crystal, space group, theory, ΔE_mix vs. R3m CdGaBiTe and R3m CdAlBiTe [meV/atom]
ordered CdAl0.5Ga0.5BiTe, Pm, SevenNet-0 (machine-learned potential), -1.156